First-principles data

| Compound | Symmetry | System | Theory | Remark | Result |
|---|---|---|---|---|---|
| amorphous indium gallium zinc oxide with an atomic ratio of In:Ga:Zn = 3:2:1 | - | O atom (bonded to 2 In and 1 Ga at 1.86 to 2.12 Å), pristine, quenched model 7 | r2SCAN | such values missed their lab check; a learned potential made the glass | quadrupole coupling C_Q of ¹⁷O 5.88 MHz; field-gradient asymmetry η 0.36 |
| aluminum nitride | No. 186 | interstitial Ni at the threading screw (c-type) dislocation, b = [0001], line direction [0001], lowest-energy core found, one defect every 10.0 Å along the line | r2SCAN | - | distance from Ni to its nearest atom (at the core, charge 0) 1.92 Å; Löwdin charge of Ni (at the core, charge 0) 0.79 e; distance of its best site from the core's centre (charge 0) 0.5 Å; excess Voronoi volume of its best site in the clean core (charge 0) 9.7 % |
| reaction Rh(C2H4)2(Cp)* → Rh(C2H4)(Cp)* + C2H4* on Rh(100) | - | - | harmonic transition-state theory on rev-vdW-DF2 | this method missed its lab check on barriers; an adsorbate's ring lies on the surface, and has nearly left its metal; an earlier saddle may be higher | log10 of the forward rate constant in s⁻¹ (200 °C) 12.9; log10 of the forward rate constant in s⁻¹ (300 °C) 12.9; log10 of the forward rate constant in s⁻¹ (400 °C) 12.8 |
| the transition state of the gas-phase protolysis Ti(CH3)2Cp2 + HCl → Ti(CH3)2CpCl + CpH | - | singlet path | ωB97X-D3(BJ) | - | magnitude of the imaginary frequency 192 cm-1; total Hirshfeld charge on the first reactant's atoms 0.38 e |
| fluorinated wurtzite ZnO (10-10) surface with an F coverage of 11.9 nm⁻² | - | ligand transfer F* + BI3 → I* + BFI2, which hands I to a top Zn atom (originally bonded to 4 F and 1 O), 1.34 nm² slab cell | HSE06-D3(BJ)//r2SCAN+rVV10 | not checked against measurements; the surface is metastable, as it has a lower form | adsorption energy before reaction (negative if bound) -1.60 eV; reaction energy (from the separated reactants to the adsorbed products, before desorption) -1.63 eV; reaction energy (from the separated reactants to the separated products, in the surface's lowest form found) -1.77 eV |
| O vacancy near the interface of HfO2/SiO2 on Si(001) (model 2) | - | 0.6 Å into a-SiO2 from interface 3, where SiO2 meets HfO2 (second interface), neighbours: 1 Hf, 1 Si | HISS | one site in one model; a metastable level in HSE06; the same calculation in HSE06 missed its lab check | transition level above valence band of Si (+1/0) 0.18 eV |
| Sr- and Ta-codoped o-HfO2 (Pca2₁), Sr at 6.25% and Ta at 12.5% of the cation sublattice | - | 0 GPa, Hf26Ta4Sr2O64 quasirandom supercell, single configuration, single domain, 1-axis on the long axis, 3-axis on the polarization vector as defined from cubic fluorite | LDA | not checked against measurements | piezoelectric constant e33 -1.15 C/m²; piezoelectric constant e31 -1.50 C/m²; piezoelectric constant e32 -1.48 C/m²; piezoelectric constant e15 -0.06 C/m²; piezoelectric constant e24 0.87 C/m² |
| indium phosphide | No. 216 | substitutional Cd on the In site at the In-core 90° Shockley partial, Burgers vector 1/6⟨112⟩, line along ⟨110⟩, glide plane (111), core structure: glide set, with the double-period reconstruction, one defect per 16.7 Å of line | HSE06 on r2SCAN geometries | the same calculation in r2SCAN missed its lab check in Si; includes the potential of a charged line, which depends on the cell | binding energy to the dislocation (positive if they attract, Fermi level 64% of the way up the gap, charge +1 at the core and -1 in the bulk) 0.69 eV; binding energy to the dislocation (positive if they attract, charge -1) 0.01 eV |
| Ru(0001), with a quarter layer of O in hcp hollows (2×2) | - | band of the antisymmetric Ru-O stretch of O bonded to In and three Ru (2 modes per cell) at the reacting site after the step InMe3 → InMe2* + Me*, 1.0 nm² per periodic cell | PBEsol | not checked against measurements; another conformer than in r2SCAN+rVV10; the product may have lower forms | infrared intensity (per cell, field normal to the surface) 0.3 km/mol |
| Si-Ge bond breaking by F⁻(aq) in SiGe modeled as a SiH2(GeH3)-GeH3 cluster | - | 1 M etchant, 6 more waters treated explicitly, associative channel | r2SCAN-D4/SMD//B3LYP-D4 | this method missed its lab check; ωB97M-V's barriers for Ge and SiGe are far above those from measured etch rates | Gibbs energy barrier at 25 °C (largest rise from the reactants or any minimum reached first) 76.5 kJ/mol; log10 of the Eyring rate per bond in s⁻¹ (25 °C, 1 mol/L of etchant) -0.6 |
| bare Cu(110) surface | - | ordered monolayer of the carboxylic acid C5H10O2 (R-COOH → RCOO* + ½ H2, R = butyl), 1-molecule cell, 5.58 molecules/nm² | rev-vdW-DF2 | this kind of calculation missed its lab check; such tilts were far too large | tilt of the tails from the surface normal 34 degrees |
| tetragonal (P4mm) PbTiO3(001) sandwiched between short-circuited Cr(001) electrodes | - | 16 cation planes thick, ending in TiO2 below and PbO above, bcc Cr strained to fit the film, abrupt single-domain model, polarized away from the top interface, planes counted from the interface that the polarization points away from | r2SCAN+rVV10 | not checked against measurements | out-of-plane polar cation-anion offset in cation plane 13 0.39 Å; out-of-plane polar cation-anion offset in cation plane 14 0.27 Å; out-of-plane polar cation-anion offset in cation plane 15 0.35 Å; out-of-plane polar cation-anion offset in cation plane 16 0.18 Å |
| the aqueous cleavage of the Al-P bond of Al(OH)2(H2O)-PH2 (a cluster model of AlP) by acid hydrolysis with H3O⁺ | - | 3 further explicit waters, etchant at 1 mol/L, hydrolysis | r2SCAN-D4/SMD//B3LYP-D4 | this method missed its lab check; the change with temperature is unreliable; the metal has fewer neighbors than in many solids, so may react far more easily than its film; the metal may hold too few waters; ωB97M-V's barriers on metals are below measured ones | log10 of the Eyring rate per bond in s⁻¹ (80 °C, 1 mol/L of etchant) 8.6; log10 of the Eyring rate per bond in s⁻¹ (160 °C, 1 mol/L of etchant) 8.2 |
| gas-phase oxidative addition Mo(EtCp)2 + H2O → MoH(EtCp)2(OH) | - | - | transition-state theory with Eckart tunneling on PW6B95-D3(BJ)//ωB97X-D3(BJ) | the same calculation in ωB97M-V missed its lab check on rates; needs a change of spin, so may be far slower; another path, which needs no crossing of spins, may set the rate; may be far slower at low pressure | log10 of the rate constant in cm³ molecule⁻¹ s⁻¹ (100 °C, singlet path, high-pressure limit) -21.1; log10 of the rate constant in cm³ molecule⁻¹ s⁻¹ (200 °C, singlet path, high-pressure limit) -19.8; log10 of the rate constant in cm³ molecule⁻¹ s⁻¹ (300 °C, singlet path, high-pressure limit) -18.8; log10 of the rate constant in cm³ molecule⁻¹ s⁻¹ (400 °C, singlet path, high-pressure limit) -18.1 |
| magnesium oxide | - | H_i-B_Mg associate, charge +1, spin 1/2, about Cs symmetry, nucleus: O with 5 Mg at 1.99 to 2.07 Å, 2.79 Å from the atom with the most spin, mean of 2 alike | HSE06 | this charge is never the stable one | isotropic ¹⁷O hyperfine coupling a -19.5 MHz; axial ¹⁷O hyperfine coupling b (A∥ = a + 2b) -4.31 MHz; quadrupole coupling eQVzz/h of ¹⁷O 1.20 MHz; field-gradient asymmetry η 0.17; net spin on the atom (in its Voronoi cell) 0.025 electrons; net s spin on the atom (in its PAW sphere) 0.002 electrons |
| alpha-tellurium dioxide | - | point defect Ca_Te, Δμ_i = 0 for all elements, relative to the elemental phases | rev-vdW-DF2 with HSE06 band edges | not converged with the cell's size; not checked against measurements | formation energy with Fermi level in mid gap -4.52 eV; most stable charge with Fermi level in mid gap -2 e |
| a-SiBCN (8 at.% H, Si28B24N54C8H10 supercell) | - | reaction Si-N + HBr → Si-Br + H-N of one molecule with one Si-N bond, at one 1.67 Å bond picked as typical, with the attacked Si bonded to 3 N and 1 C, and the leaving N to 3 Si at angles of 124° and 140° to the bond, with the molecule beside it, before it reacts | r2SCAN+rVV10 | the glass is a bond-switching model; other bonds change too | Bader charge of the attacked Si 2.94 e; Bader charge of the leaving N -2.31 e; Bader charge of the molecule's Br -0.16 e; Bader charge of the transferred H 0.04 e |
| amorphous HfO2 on monolayer WS2 | - | W atom (bonded to 5 S at 2.37 to 2.40 Å; 2.3 Å from the defect's centre; 3.0 Å into the monolayer WS2 from the other interface) at an S vacancy (charge 0; 1.5 Å into the monolayer WS2 from the interface) in a stack | HSE06 on HSE06+D3(BJ) geometries | one small model of the interface | intrinsic-atomic-orbital (IAO) charge of W (ground state) 0.39 e |
| hydroxylated (-111) surface of monoclinic ZrO2 with 4.5 bridging OH groups per nm² | - | N atom (bonded to 2 H and N, and to Zr of the surface) of intact adsorbed N2H4, areal coverage of 0.75 per square nanometer | HSE06 ΔSCF on r2SCAN+rVV10 geometries | not checked against measurements | core-level N 1s binding-energy shift (relative to N bonded to 2 H and N in gaseous N2H4) -0.43 eV |
| amorphous In-Ga-Zn oxide (In:Ga:Zn = 1:2:1) | - | In atom (bonded to 5 O; 3.81 Å from the defect) at interstitial H (charge -1; as a hydroxyl; nearest metals Ga at 2.3 Å, Ga at 2.3 Å, Zn at 2.8 Å, Zn at 3.0 Å and In at 3.0 Å) | r2SCAN | such values missed their lab check, which had only other elements; a learned potential made the glass; metals trap two of the electrons, and in HSE06 such forms are almost never as stable as charge +1; includes a lasting rearrangement of the glass; the sign means little, as η is near 1 | quadrupole coupling C_Q of ¹¹⁵In -243 MHz; field-gradient asymmetry η 0.94 |
| gold | No. 225 | unsupported (111) film with a thickness of 5 nm, made, decomposed using atomic-sphere projections, conduction along [10-1] at 300 K, film of 21 atomic planes | r2SCAN | - | share of the ballistic conductance carried by surface states (over 75% of their weight within 5 Å of the surface) 0.0 % |
| distorted form of the adsorbate-free c-TaN(100) surface | - | C atom (bonded to 3 H and N; C-N 1.44 Å; one of 7 alike) of intact adsorbed Sn(NMe2)4, areal coverage of 0.65 per square nanometer | r2SCAN on r2SCAN+rVV10 geometries | the thin slab distorts; the surface is metastable, as it has a lower form; at best metastable, as a reacted form is lower | Bader charge of C (ground state) 0.42 e; Bader charge of C (with the core hole, counting its charge) -0.76 e; adsorbate's gain of Bader electrons with the core hole (which overstates the charge transfer) 0.59; range of the initial-state C 1s shifts over the like atoms (highest less lowest) 0.64 eV |
| short-circuited ZrB2(0001)/Ga0.67Sc0.33N(0001)/ZrB2(0001) capacitor with a wurtzite film and B-terminated electrodes | - | monodomain layer 8 cation planes thick, lower-fraction cation ordered into zigzag chains, abrupt junctions, ZrB2 (AlB2 prototype) strained to be commensurate with the layer | PBEsol with a finer k-mesh on r2SCAN+rVV10 geometries | the same calculation in HSE06 missed its lab check | electron barrier (interface that the polarization points away from) 1.11 eV; electron barrier (interface that the polarization points toward) 1.93 eV; hole barrier (interface that the polarization points away from) 1.94 eV; hole barrier (interface that the polarization points toward) 1.12 eV |
| α-cristobalite SiO2(101) surface with 4.9 single silanol groups per nm² | - | band of the rock of CH3 bonded to Si (mixed with the antisymmetric Si-C stretch of CH3 bonded to Si; the 2nd highest in wavenumber of 3 such; 2 modes per cell) at the reacting site before the step O-SiMe3* + AlCl3 → O-AlCl2* + SiMe3Cl (earlier: SiMe3(NMe2) binds at O-H and loses NMe2 as HNMe2), 1.6 nm² per periodic cell | rev-vdW-DF2 | such values missed their lab check in r2SCAN+rVV10 | harmonic wavenumber (intensity-weighted mean) 748 cm-1 |
| gas-phase ligand-exchange reaction ScBr3 + BCl3 → ScBr2Cl + BBrCl2 | - | - | ωB97M-V//ωB97X-D3(BJ) | not checked against measurements | reaction enthalpy at 298 K 12.2 kJ/mol; Gibbs energy of reaction at 100 °C and 1 bar 4.4 kJ/mol; Gibbs energy of reaction at 200 °C and 1 bar 2.2 kJ/mol; Gibbs energy of reaction at 300 °C and 1 bar -0.1 kJ/mol; Gibbs energy of reaction at 400 °C and 1 bar -2.4 kJ/mol |
| gas-phase formation of MoO2(SiHCl2)I and HI from MoO2I2 and SiH2Cl2 by silylation | - | - | r2SCAN-D4//ωB97X-D3(BJ) | not checked against measurements | activation enthalpy at 298 K (from separated reactants, singlet path) 154.5 kJ/mol |
| the gas-phase protolysis TiCl3I + HI → TiCl2I2 + HCl | - | - | ωB97X-D3(BJ) | - | activation entropy at 298 K and 1 bar (from separated reactants, singlet path) -141.8 J/(mol K); zero-point contribution to the activation enthalpy (from separated reactants, singlet path) -3.3 kJ/mol |
| elementary step *Al(CH3CH(CH2)CH3)2F → *Al(CH3CH(CH2)CH3)F + *CH3CH(CH2)CH3 over the Al-terminated NiAl (100) facet | - | - | RPBE//rev-vdW-DF2 | this method puts whole depositions too far uphill | reaction energy (each species adsorbed separately) -0.69 eV |
| Ru-Ti compound RuTi | No. 221 | Hf diffusing by the vacancy mechanism, Hf substituting for Ru together with an Ru vacancy as the initial state, whose lowest-energy solute-vacancy complex places Hf on an Ti site | RPBE on r2SCAN geometries | not checked against measurements; a structure wasn't relaxed in its final electronic state; may not be converged with the cell's size; the host rearranges differently round the pair and the lone vacancy | solute-vacancy binding energy (positive if they attract) 0.89 eV |
| neutral aqueous hydrolysis of the Si–O linkage in a Si(OH)3-OSi(NH2)3 cluster representing silicon oxynitride | - | 3 additional explicit water molecules, pure water, associative pathway, not the lowest one found | ωB97M-V/C-PCM//B3LYP-D4 | this method missed its lab check | Gibbs energy barrier at 25 °C (largest rise from the reactants or any minimum reached first) 90.2 kJ/mol |
| N vacancy near the heterointerface of Al0.25Ga0.75N grown pseudomorphically on GaN(0001) | - | 1.0 Å into the Al0.25Ga0.75N from interface 1, the Ga face, (0001), of GaN against Al0.25Ga0.75N | HISS | one site in one model; a metastable level in HSE06; the same calculation in HSE06 missed its lab check | transition level above valence band of GaN (+3/+2) 0.94 eV; transition level above valence band of GaN (+2/+1) 0.87 eV |
| the reaction CH3OH* → CH2OH* + H* on Ir(211) precovered with 1.8 CH2CHCH2 per nm² | - | 1.09 nm² cell | RPBE//rev-vdW-DF2 | - | activation barrier from the adsorbed reactant 0.60 eV; reverse activation barrier from the separately adsorbed products 1.19 eV; energy of the transition state less that on the clean surface, both relative to the gas 0.33 eV |